DFT results

With AM05, we obtain for TiZr8 (P6/mmm) a formation energy of 0.0 eV per atom. Calculations on a (11-20) slab of indium aluminum nitride In2AlN3 (P-3m1, no. 164) (9.4 Å film) with OFR2 yield a work function of 4.5 eV. Calculations on a Nb-for-Ta substitution (NbTa) in tantalum tungsten germanide TaWGe (P31m, no. 157) (1 in 9) with DFT (PBEsol) yield a density of states within about 0.4 eV of the Fermi level of 0.411 states/eV per atom. With v2-sregTM, we obtain for a thin (101)-oriented layer of scandium antimonide Sc2Sb (about 7 Å thick, with Cu for the outermost Sc) a density of states within about 0.2 eV of the Fermi level of 0.384 states/eV per atom. Calculations on neutral Pd on the Zr site (PdZr) in zirconium palladium antimonide ZrPdSb (Pnma, no. 62) (24-atom cell, from the pure elements) with DFT-LDA (remark: doubtful: it includes the strain energy of another functional's geometry) yield a formation energy of 1.5 eV. Calculations on a Rb-for-Cs substitution (RbCs) in cesium calcium indium bromide CsCaInBr6 (P312, no. 149) (1 in 6) with r2SCAN meta-GGA yield a substitution energy of 0.2 eV. Calculations on a (001) slab of lanthanum iron silicide LaFeSi2 (Cmcm, no. 63) (4.0 Å film) with PBEsol+SOC yield a net magnetic moment of 0.4 μB per atom. With SG4, we obtain for a Ga-for-Ge substitution (GaGe) in titanium cobalt germanide Ti4Co7Ge6 (Im-3m, no. 229) (1 in 12) (remark: doubtful: it includes the strain energy of another functional's geometry) a substitution energy of 0.3 eV. With r2SCAN meta-GGA, we obtain for HfRuGa5 (P4/mmm) a lattice constant a of 4.179 Å and a lattice constant c of 6.681 Å. Calculations on a (110) slab of Ti-Ta-Nb compound TiTa2Nb2 (C2/m, no. 12) (8.7 Å film) with r2SCAN meta-GGA yield a mean distance to the nearest neighbour of 2.696 Å, a distance between the film's outermost nuclei of 7.555 Å and a shortest distance between two atoms of 2.651 Å. With N12, we obtain for a La-for-Sr substitution (LaSr) in åkermanite-type Sr2CuSi2O7 (1 in 8) a calculated widest gap near the Fermi level of 1.865 eV and a calculated gap between filled and empty levels of 0.000 eV. Calculations on the Ru-Co-Cu-Al compound Ru2CoCuAl4 (P4mm, no. 99) with DFT (PBEsol) yield a density of states within about 0.2 eV of the Fermi level of 0.499 states/eV per atom, a spin polarisation near the Fermi level of 5.10 %, a shear modulus (Hill average) of 98.89 GPa, a Young's modulus (Hill average) of 251.4 GPa, an elastic constant C11 of 274.9 GPa and an elastic constant C12 of 140.3 GPa.